Computed values

[r2SCAN+rVV10] polar orthorhombic HfO₂ with Te substituting for 12.5% of the cations, stress-free, one Hf₂₈Te₄O₆₄ SQS, monodomain, 1 = long axis, 3 = polarization direction with fluorite as the nonpolar reference (remark: not checked against measurements): C44 = 97 GPa, C55 = 97 GPa, C66 = 121 GPa
[PBEsol] polar orthorhombic (Pca21) HfO₂ with Sc on 6.25% of the cation sites and compensating vacancies on 1.56% of the O sites, film orientation (001), biaxial strain -1%, alloy model: one Hf₃₀Sc₂O₆₃ SQS, domain state: single, tensor axes: 1 = long axis, 3 = P direction from the fluorite reference (remark: not checked against measurements): C44 = 86 GPa, C55 = 91 GPa, C66 = 130 GPa
[PBEsol] polar orthorhombic (Pca21) HfO₂ with Gd on 6.25% of the cation sites and F on 3.12% of the anion sites, stress-free, one Hf₃₀Gd₂O₆₂F₂ SQS, monodomain, 1 = long axis, 3 = polarization direction with fluorite as the nonpolar reference (remark: not checked against measurements): C44 = 86 GPa, C55 = 85 GPa, C66 = 123 GPa
[LDA] polar orthorhombic HfO₂ with Ti substituting for 6.25% of the cations, stress-free, one Hf₃₀Ti₂O₆₄ SQS, monodomain, 1 = long axis, 3 = polarization direction with fluorite as the nonpolar reference (remark: not checked against measurements): C44 = 94 GPa, C55 = 98 GPa, C66 = 142 GPa
[PBEsol] polar orthorhombic (Pca21) HfO₂ with Ca on 3.12% of the cation sites and compensating vacancies on 1.56% of the O sites, stress-free, one Hf₃₁CaO₆₃ SQS, monodomain, 1 = long axis, 3 = polarization direction with fluorite as the nonpolar reference (remark: not checked against measurements): C44 = 86 GPa, C55 = 84 GPa, C66 = 121 GPa
[r2SCAN] polar orthorhombic (Pca21) Hf0.5Zr0.5O2 with Ca on 6.25% of the cation sites and compensating vacancies on 3.12% of the O sites, (001) film at +2% biaxial strain, one quasi-random Hf15Zr15Ca2O62 cell, single domain, axis 1 the long one and 3 along the polarization as counted from fluorite (remark: not checked against measurements): C44 = 77 GPa, C55 = 52 GPa, C66 = 83 GPa
[LDA] Hf₀.₅Zr₀.₅O₂ in the polar orthorhombic Pca2_1 phase, stress-free, one Hf₁₆Zr₁₆O₆₄ SQS, monodomain, 1 = long axis, 3 = polarization direction with fluorite as the nonpolar reference (remark: not checked against measurements): C44 = 92 GPa, C55 = 98 GPa, C66 = 138 GPa
[PBEsol] polar orthorhombic (Pca21) ZrO₂ with La on 6.25% of the cation sites and compensating vacancies on 1.56% of the O sites, film orientation (111), biaxial strain +2%, alloy model: one Zr₃₀La₂O₆₃ SQS, domain state: single, tensor axes: 1 = long axis, 3 = P direction from the fluorite reference (remark: not checked against measurements): C44 = 68 GPa, C55 = 50 GPa, C66 = 80 GPa
[r2SCAN] polar orthorhombic (Pca21) HfO₂ with Gd on 6.25% of the cation sites and compensating vacancies on 1.56% of the O sites, film orientation (111), biaxial strain -1%, alloy model: one Hf₃₀Gd₂O₆₃ SQS, domain state: single, tensor axes: 1 = long axis, 3 = P direction from the fluorite reference (remark: not checked against measurements): C44 = 92 GPa, C55 = 85 GPa, C66 = 124 GPa
[r2SCAN] polar orthorhombic (Pca21) Hf₀.₅Zr₀.₅O₂ with Sr on 3.12% of the cation sites and compensating vacancies on 1.56% of the O sites, film orientation (001), biaxial strain 0%, alloy model: one Zr₁₆Hf₁₅SrO₆₃ SQS, domain state: single, tensor axes: 1 = long axis, 3 = P direction from the fluorite reference (remark: not checked against measurements): C44 = 87 GPa, C55 = 80 GPa, C66 = 115 GPa
[LDA] La,Ce-codoped polar orthorhombic (Pca2_1) HfO₂ with La on 12.5% and Ce on 6.25% of the cation sites and compensating vacancies on 3.12% of the O sites, stress-free, one Hf₂₆La₄Ce₂O₆₂ SQS, monodomain, 1 = long axis, 3 = polarization direction with fluorite as the nonpolar reference (remark: not checked against measurements; the polar phase is strongly distorted): C44 = 78 GPa, C55 = 68 GPa, C66 = 90 GPa
[r2SCAN+rVV10] polar orthorhombic (Pca21) HfO₂ with Be on 6.25% of the cation sites and compensating vacancies on 3.12% of the O sites, stress-free, one Hf₃₀Be₂O₆₂ SQS, monodomain, 1 = long axis, 3 = polarization direction with fluorite as the nonpolar reference (remark: not checked against measurements): C44 = 82 GPa, C55 = 74 GPa, C66 = 109 GPa
[r2SCAN] ZrO₂ in the polar orthorhombic Pca2_1 phase, ε_biax = +1%, (011) film, monodomain, axes: 1 long, 3 along P (P = 0 in fluorite) (remark: not checked against measurements): C44 = 85 GPa, C55 = 75 GPa, C66 = 114 GPa
[LDA] polar orthorhombic (Pca21) ZrO₂ with Be on 3.12% of the cation sites and compensating vacancies on 1.56% of the O sites, film orientation (111), biaxial strain -2%, alloy model: one Zr₃₁BeO₆₃ SQS, domain state: single, tensor axes: 1 = long axis, 3 = P direction from the fluorite reference (remark: not checked against measurements): C44 = 85 GPa, C55 = 96 GPa, C66 = 127 GPa
[LDA] polar orthorhombic (Pca21) HfO2 with Si on 6.25% of the cation sites, with the dopants filling adjacent cation planes in turn, normal to the polar phase's b axis, stress-free, Hf30Si2O64 cell, single domain, axis 1 the long one and 3 along the polarization as counted from fluorite (remark: not checked against measurements; linear only in small strains): C44 = 84 GPa, C55 = 68 GPa, C66 = 118 GPa
[r2SCAN] polar orthorhombic HfO₂ (No. 29) with 3.12% of the anions replaced by N and 1.56% of the O sites vacant to balance charge, zero stress, Hf₃₂O₆₁N₂ supercell, single domain, axis 1 ∥ long axis, axis 3 ∥ P (fluorite reference) (remark: not checked against measurements): C44 = 92 GPa, C55 = 89 GPa, C66 = 127 GPa
[LDA] polar orthorhombic (Pca21) ZrO2 with Sc on 3.12% of the cation sites and V on 3.12% of the cation sites, stress-free, one quasi-random Zr30ScVO64 cell, single domain, axis 1 the long one and 3 along the polarization as counted from fluorite (remark: not checked against measurements): C44 = 81 GPa, C55 = 83 GPa, C66 = 118 GPa
[LDA] polar orthorhombic (Pca21) ZrO₂ with Lu on 6.25% of the cation sites and compensating vacancies on 1.56% of the O sites, film orientation (001), biaxial strain -2%, alloy model: one Zr₃₀Lu₂O₆₃ SQS, domain state: single, tensor axes: 1 = long axis, 3 = P direction from the fluorite reference (remark: not checked against measurements): C44 = 81 GPa, C55 = 89 GPa, C66 = 130 GPa
[LDA] polar orthorhombic (Pca21) HfO₂ with Mg on 3.12% of the cation sites and compensating vacancies on 1.56% of the O sites, film orientation (111), biaxial strain -1%, alloy model: one Hf₃₁MgO₆₃ SQS, domain state: single, tensor axes: 1 = long axis, 3 = P direction from the fluorite reference (remark: not checked against measurements): C44 = 91 GPa, C55 = 97 GPa, C66 = 136 GPa
[r2SCAN] polar orthorhombic (Pca21) HfO₂ with In on 6.25% of the cation sites and compensating vacancies on 1.56% of the O sites, film orientation (001), biaxial strain -2%, alloy model: one Hf₃₀In₂O₆₃ SQS, domain state: single, tensor axes: 1 = long axis, 3 = P direction from the fluorite reference (remark: not checked against measurements): C44 = 94 GPa, C55 = 96 GPa, C66 = 138 GPa
[PBEsol] Y/Ta co-substituted Pca2₁ Hf₀.₅Zr₀.₅O₂ (Y on 12.5% of cation sites, Ta on 12.5% of cation sites), stress-free, one Hf₁₂Zr₁₂Y₄Ta₄O₆₄ SQS, monodomain, 1 = long axis, 3 = polarization direction with fluorite as the nonpolar reference (remark: not checked against measurements): C44 = 82 GPa, C55 = 81 GPa, C66 = 120 GPa
[HSE06] polar orthorhombic (Pca21) ZrO₂ with Cr on 12.5% of the cation sites and compensating vacancies on 3.12% of the O sites, stress-free, one Zr₂₈Cr₄O₆₂ SQS, monodomain, 1 = long axis, 3 = polarization direction with fluorite as the nonpolar reference (remark: not checked against measurements): C44 = 73 GPa, C55 = 61 GPa, C66 = 91 GPa
[r2SCAN+rVV10] polar orthorhombic (Pca21) ZrO₂ with Sc on 6.25% of the cation sites and F on 3.12% of the anion sites, stress-free, one Zr₃₀Sc₂O₆₂F₂ SQS, monodomain, 1 = long axis, 3 = polarization direction with fluorite as the nonpolar reference (remark: not checked against measurements): C44 = 86 GPa, C55 = 88 GPa, C66 = 122 GPa
[PBEsol] polar orthorhombic (Pca21) HfO₂ with La on 6.25% of the cation sites and compensating vacancies on 1.56% of the O sites, stress-free, one Hf₃₀La₂O₆₃ SQS, monodomain, 1 = long axis, 3 = polarization direction with fluorite as the nonpolar reference (remark: not checked against measurements): C44 = 86 GPa, C55 = 79 GPa, C66 = 113 GPa